Calculated properties

Formula; System; Functional; Calculated bandgap energy [eV]
ordered TiS₀.₅Se₁.₅; two-dimensional (2D) nanosheet; PW91; 0.40